Computed values

crystal & system & method & remark & electric quadrupole coupling constant C_Q of the O-17 nucleus [MHz] \\
\hline
InGaZnO4 in the amorphous phase & O atom (bonded to 1 In, 1 Ga and 1 Zn; 2.97 Å from the defect) at an O vacancy holding one H (charge -1; as H on metal; the missing O was bonded to 2 Ga and 2 Zn; nearest metals Zn at 2.0 Å, Ga at 2.0 Å, Zn at 2.0 Å, Ga at 2.4 Å and Zn at 3.3 Å) & HSE06 on r2SCAN geometries & such values missed their lab check; a learned potential made the glass; metals trap two of the electrons, and in HSE06 such forms are almost never as stable as charge +1 & 5.09 \\